Computed values

Compound & Symmetry & Case & Theory & Remark & Energy of substitution [eV] \\
\hline
scheelite ZrGeO4 & - & point defect Pd_Ge, 1 out of 4 & r²SCAN & - & 5.67 \\
AuAgSn4 & No. 12 & point defect Ge_Sn, 1 out of 16 & PET-OMat-S (machine-learned potential) & doubtful & 0.38 \\
HfIrRhSn & No. 119 & point defect Ta_Hf, 1 out of 8 & r2SCAN+D3(BJ)+SOC & doubtful: it includes the strain energy of another functional's geometry & 1.50 \\
hexagonal WSi2 & No. 180 & point defect Be_Si, 1 out of 18 & HSE & doubtful: it includes the strain energy of another functional's geometry & -0.42 \\
FeAl6 & Cmcm & Ge substituting for Al (site 2 of 3), 1 in 24 & BEEF-vdW & doubtful: it includes the strain energy of another functional's geometry & 0.70 \\
Sr2HgPBi & No. 2 & point defect Sn_Bi, 1 out of 6 & r²SCAN & - & 0.61 \\
ScPdNiGa & F-43m & Ta substituting for Sc, 1 in 8 & r²SCAN & - & 1.25 \\
Ti5As2S & No. 55 & point defect O_S, 1 out of 4 & GGA-PBEsol & - & -1.92 \\
BaSrSn2Se4 & No. 10 & point defect Bi_Sn (site 1 of 2), 1 out of 8 & PET-OMat-S (machine-learned potential) & - & 0.76 \\
Ti3SiC & Cmcm & Mo substituting for Ti (14-fold site), 1 in 18 & LDA & doubtful: it includes the strain energy of another functional's geometry & 0.48 \\
NbOI3 & No. 5 & point defect Mo_Nb, 1 out of 6 & SCAN+rVV10 & doubtful: it includes the strain energy of another functional's geometry & 2.17 \\
AlB2-type MgB2 & No. 191 & point defect Ti_Mg, 1 out of 8 & r2SCAN-L & - & -2.00 \\